Calculated properties

harmonic transition-state theory on optB88-vdW//rev-vdW-DF2 predicts that the reaction Ru(cymene)(chd)* → Ru(chd)* + cymene* on Ru(0001) precovered with 0.6 cymene per nm² (1.59 nm² cell, chd: 1,3-cyclohexadiene, cymene: p-cymene) (remark: the same calculation in rev-vdW-DF2 missed its lab check on clean surfaces' barriers; the barrier may be too high, as the path starts above the reactants' lowest state; may be too fast, as any rise to the separated fragments isn't counted) has a log10(k1/s⁻¹), forward step, T = 200 °C of 3.6, a log10(k1/s⁻¹), forward step, T = 300 °C of 5.2 and a log10(k1/s⁻¹), forward step, T = 400 °C of 6.4. harmonic transition-state theory on rev-vdW-DF2 predicts that the elementary step Al(CH₃CH(CH₂)CH₃)2* + RuCl₂(CO)₃* → Al(CH₃CH(CH₂)CH₃)2Cl* + RuCl(CO)₃* over RuAl(100) with Al termination (remark: this method missed its lab check on barriers) has a log10 of the forward rate constant in site⁻¹ s⁻¹ at 200 °C and unit coverages of 6.8, a log10 of the forward rate constant in site⁻¹ s⁻¹ at 300 °C and unit coverages of 7.9, a log10 of the forward rate constant in site⁻¹ s⁻¹ at 400 °C and unit coverages of 8.6 and a common logarithm of the rate constant of the back reaction in s⁻¹ per site, at 300 °C and unit coverages of -1.9. harmonic transition-state theory on r2SCAN+rVV10//rev-vdW-DF2 predicts that the reaction of adsorbed Mo(CH₂CHCHCH₂) with adsorbed O to give adsorbed Mo and adsorbed CH₂CHCH(CH₂)O on the (110) surface of molybdenum (remark: the same calculation in rev-vdW-DF2 missed its lab check on barriers; the path may rise further; a much lower path may exist; only an estimate, as no saddle converged) has a log10 of the forward rate constant in site⁻¹ s⁻¹ at 200 °C and unit coverages of -19.9, a log10 of the forward rate constant in site⁻¹ s⁻¹ at 300 °C and unit coverages of -14.2, a log10 of the forward rate constant in site⁻¹ s⁻¹ at 400 °C and unit coverages of -10.1 and a common logarithm of the rate constant of the back reaction in s⁻¹ per site, at 300 °C and unit coverages of 4.0. harmonic transition-state theory on r2SCAN+rVV10//rev-vdW-DF2 predicts that the reaction TaI4* → TaI3* + I* on Al-terminated Al3Ta(110) (remark: the same calculation in rev-vdW-DF2 missed its lab check on barriers) has a log10(k1/s⁻¹), forward step, T = 200 °C of 11.2, a log10(k1/s⁻¹), forward step, T = 300 °C of 11.4, a log10(k1/s⁻¹), forward step, T = 400 °C of 11.6 and a common logarithm of the rate constant of the back reaction in s⁻¹ per site, at 300 °C and unit coverages of 7.5. harmonic transition-state theory on rev-vdW-DF2 gives the reaction Ir(MeCp)(cod)* → Ir(cyclo[CCH2CH2CHCHCH2CH2CH])(MeCp)* + H* on Ir(111) (cod: 1,5-cyclooctadiene) (remark: this method missed its lab check on barriers; no saddle was found on the path) a log10(k1/s⁻¹), forward step, T = 200 °C of 10.0, a log10(k1/s⁻¹), forward step, T = 300 °C of 10.4, a log10(k1/s⁻¹), forward step, T = 400 °C of 10.7, a common logarithm of the rate constant of the back reaction in s⁻¹ per site, at 300 °C and unit coverages of -11.8 and a log10 of the reaction probability per incident gas molecule at 300 °C of 0.0. harmonic transition-state theory on RPBE//rev-vdW-DF2 gives the surface reaction CH₂C(O)CHNC_ads → CH₂C(CH)O_ads + CN_ads over Cu(111) a log10(k1/s⁻¹), forward step, T = 200 °C of 2.3, a log10(k1/s⁻¹), forward step, T = 300 °C of 4.3, a log10(k1/s⁻¹), forward step, T = 400 °C of 5.8 and a common logarithm of the rate constant of the back reaction in s⁻¹ per site, at 300 °C and unit coverages of 5.2. harmonic transition-state theory on rev-vdW-DF2 gives the reaction CH2CCCH* → CH2CC* + CH* on Rh(211) (remark: this method missed its lab check on barriers) a log10(k1/s⁻¹), forward step, T = 200 °C of 1.2, a log10(k1/s⁻¹), forward step, T = 300 °C of 3.3, a log10(k1/s⁻¹), forward step, T = 400 °C of 4.8 and a common logarithm of the rate constant of the back reaction in s⁻¹ per site, at 300 °C and unit coverages of -2.1. harmonic transition-state theory on optB88-vdW//rev-vdW-DF2 predicts that the reaction CNH* → NH* + C* on Mo/Si-terminated tetragonal MoSi2(110) (remark: the same calculation in rev-vdW-DF2 missed its lab check on barriers) has a log10(k1/s⁻¹), forward step, T = 200 °C of 1.4, a log10(k1/s⁻¹), forward step, T = 300 °C of 3.5, a log10(k1/s⁻¹), forward step, T = 400 °C of 5.0 and a common logarithm of the rate constant of the back reaction in s⁻¹ per site, at 300 °C and unit coverages of -6.7. harmonic transition-state theory on rev-vdW-DF2 predicts that the surface reaction CHCCC_ads → CCC_ads + CH_ads at the Al-terminated (001) surface of θ-CuAl₂ (remark: this method missed its lab check on barriers; the surface itself rearranges) has a log10(k1/s⁻¹), forward step, T = 200 °C of -3.9, a log10(k1/s⁻¹), forward step, T = 300 °C of -0.9, a log10(k1/s⁻¹), forward step, T = 400 °C of 1.2 and a common logarithm of the rate constant of the back reaction in s⁻¹ per site, at 300 °C and unit coverages of 0.2. harmonic transition-state theory on optB88-vdW//rev-vdW-DF2 gives the reaction cyclo[CH2CH2CHCHCH]* → CpH* + H* on Mo/N-terminated β-Mo2N(001) (remark: the same calculation in rev-vdW-DF2 missed its lab check on barriers) a log10(k1/s⁻¹), forward step, T = 200 °C of 10.1, a log10(k1/s⁻¹), forward step, T = 300 °C of 10.7, a log10(k1/s⁻¹), forward step, T = 400 °C of 11.1 and a common logarithm of the rate constant of the back reaction in s⁻¹ per site, at 300 °C and unit coverages of 6.3. harmonic transition-state theory on rev-vdW-DF2 gives the reaction ScCl* → Sc* + Cl* on Al/Sc-terminated Al3Sc(111) precovered with 12.1 N per nm² (supercell area of 1.16 nm²) (remark: this method missed its lab check on clean surfaces' barriers; the surface itself rearranges; the layer has a lower arrangement that the search missed; the barrier may be too high, as the path starts above the reactants' lowest state; the layer rearranges into a higher form than its reference, and a lower one may exist; may include a further rebuilding of the surface) a log10(k1/s⁻¹), forward step, T = 200 °C of -1.3, a log10(k1/s⁻¹), forward step, T = 300 °C of 1.1 and a log10(k1/s⁻¹), forward step, T = 400 °C of 2.8. harmonic transition-state theory on RPBE//rev-vdW-DF2 predicts that the reaction Al(CH3CH(CH3)O)(N(CH3)2)2* → Al(CH3CH(CH3)O)(N(CH3)2)* + N(CH3)2* on Al-terminated γ-TiAl(110) has a log10(k1/s⁻¹), forward step, T = 200 °C of 8.9, a log10(k1/s⁻¹), forward step, T = 300 °C of 9.8, a log10(k1/s⁻¹), forward step, T = 400 °C of 10.5, a common logarithm of the rate constant of the back reaction in s⁻¹ per site, at 300 °C and unit coverages of 7.5 and a log10 of the reaction probability per incident gas molecule at 300 °C of -1.3.